Calculated properties

HSE12s run on tetragonal BaBi2Zn2 (space group I4/mmm), neutral Ba self-interstitial (Ba(i)), cell size N_atoms = 25 finished: electronic density of states near the Fermi level (within about 0.4 eV) = 0.293 states/eV per atom
r2SCAN meta-GGA run on Ag7Al (space group C2/m) finished: lattice parameter a = 5.791 Å, cell length b = 5.791 Å, c = 8.595 Å
DFT (PBEsol) run on rhombohedral Sn4Ti6Zr (space group R-3m) finished: electronic density of states near the Fermi level (within about 0.4 eV) = 1.042 states/eV per atom
HSE06 hybrid DFT run on orthorhombic In2O5V (001) surface (space group Cmcm), slab thickness = 10.3 Å finished: magnetization M = 0.1 μB per atom